Calculated properties

formula, space group, system, method, remark, result
(010)-oriented Cs2Ge3Te5 surface, C2/m, d_slab = 8.7 Å, SCAN+rVV10, -, work function Φ 4.28 eV
(100)-oriented ScRhSi3 surface, Cmmm, d_slab = 5.9 Å, HSE06, -, N(E) within ~0.2 eV of EF 0.437 states/eV per atom
SnBiSe3, R-3, -, HSE06+D3(BJ), -, lowest photon energy hν with α ≥ 10 μm⁻¹ 1.782 eV; reflectance R at λ = 589 nm 35.50 %; refractive index at 589 nm 3.801; optical extinction coefficient at a wavelength of 589 nm 0.722; refractive index at 193 nm 1.262; optical extinction coefficient at a wavelength of 193 nm 1.841
Ni2P2O7, C2/m, "neutral O vacancy (site 3 of 3), 33-atom cell, from the pure elements", N12, not the ground state; doubtful: it includes the strain energy of another functional's geometry, formation energy 4.11 eV
La2NiSn4, Amm2, "(110) surface, 8.0 Å film", r²SCAN, -, calculated electronic band gap 0.00 eV
Sc3PdAl3Si2, P-62m, -, PBEsol, -, incompressibility 115 GPa
YCr2O6, P-31m, "Ni replacing Cr, sublattice concentration 1/6", r²SCAN, -, unit cell dimension a 4.908 Å; cell length c 4.816 Å; mean dopant-site bond length (CN = 6) 1.848 Å; relative change in mean atomic volume -0.710 %
W5Mo7, P2/m, "neutral W vacancy (site 4 of 4), 24-atom cell", HSE06, -, N(E) within ~0.4 eV of EF 0.437 states/eV per atom
MgCdZn6O8, Pm, "neutral vacancy on the O sublattice (site 1 of 8), 32-atom host supercell", r²SCAN, -, average outward displacement of the defect's nearest neighbors -0.169 Å; maximum displacement of a host atom from its unrelaxed position 0.458 Å
(010)-oriented Al3BNP3 surface, Cm, d_slab = 8.7 Å, HSE06, -, average nearest-neighbour interatomic distance 1.944 Å; slab thickness between the outermost nuclei 8.020 Å; minimum distance between any two atoms 1.423 Å
SrMg2InGe, I4mm, "neutral vacancy on the Sr sublattice, 25-atom host supercell", r²SCAN, -, N(E) within ~0.4 eV of EF 0.254 states/eV per atom
Ag4Al3, Cm, "(010) surface, 7.4 Å film", HISS, doubtful: it includes the strain energy of another functional's geometry, specific surface energy 0.95 J/m2
YZrZn2, Fm-3m, -, PBEsol, -, incompressibility 87 GPa
(110)-oriented Pd2AuZn surface, Fm-3m, d_slab = 6.6 Å, r²SCAN, -, work function Φ 4.95 eV
AgCu4Al3, P3m1, -, EAM (force field), -, incompressibility 101 GPa
La2Cu2O5, Pbam, "Nb replacing La, sublattice concentration 1/8", PBEsol, -, substitution energy E_sub 2.27 eV
orthorhombic LaGaO3, Pnma, "C replacing O (site 1 of 2), sublattice concentration 1/24", r²SCAN, doubtful: two programs disagree under PBEsol, maximum atom-resolved spin moment 1.088 Bohr magnetons
Sc2S2BrI, -, "neutral I vacancy in a sheet, 36-atom cell", LDA, doubtful, work function Φ 4.47 eV
(11-20)-oriented YbPt2B surface, P6_222, d_slab = 8.9 Å, HSE06, -, calculated electronic band gap 0.00 eV
MAX-phase Mo2GaC, -, "Nb replacing Mo, sublattice concentration 1/16", r²SCAN, -, unit cell dimension a 3.067 Å; cell length c 13.06 Å; mean dopant-site bond length (CN = 3) 2.156 Å; relative change in mean atomic volume 0.514 %
(10-11)-oriented LaYO3 surface, P6/mmm, d_slab = 4.0 Å, HSE06, -, calculated electronic band gap 3.75 eV
Sc2Pt5Zn, -, "thin film exposing the (100) face, approximately 8 Å thick, indexed in the ordered unit cell, with Ir on the outermost Pt sites", PBEsol, -, work function Φ 4.14 eV
Ta10Ge5Si, F222, "Zr replacing Ta (4-fold site), sublattice concentration 1/20", r²SCAN, -, N(E) within ~0.4 eV of EF 0.318 states/eV per atom
Sc6CuTeSe, P-6, -, rMS-RPBEl, -, E_form -0.68 eV atom⁻¹